Computed values

compound, symmetry, method, ΔH_f [eV per atom]
MgCdSe2, Pc, r2SCAN+rVV10, -1.0